Calculated properties

Compound, Symmetry, Case, Theory, Result
CsKZn2Bi2, P-3m1, -, BLYP, GH 11.98 GPa; polycrystalline Young's modulus (Hill) 30.14 GPa; C11 51.88 GPa; C12 19.82 GPa; C13 7.47 GPa; C33 27.66 GPa
calcium cobalt iodide (Ca2CoI6), P-31m, at a pressure of 1 GPa, r²SCAN+rVV10, net magnetic moment μ 0.33 Bohr magnetons per atom
UCoGa5 intermetallic, P4/mmm, "under uniaxial strain of +3% in the [001] direction, other dimensions fixed", WC, mean density of states in a window of roughly ±0.2 eV centred on EF 0.778 states/eV per atom
yttrium bismuth oxide (YBiO4), I41/amd, -, hybrid DFT (HSE06), calculated direct band gap 2.490 eV
SnGeSeTe, R3m, -, rVV10, average electron effective mass 0.29 mₑ
Sc3RhGaAl2SnGe, Ima2, -, hybrid DFT (HSE06), volume 18.3 A^3/atom
HfRh2Al5, Cm, -, PET-OMAD-S (machine-learned potential), volume 15.5 A^3/atom
tetragonal SrMoO4, -, -, DSH, calculated E_gap 6.98 eV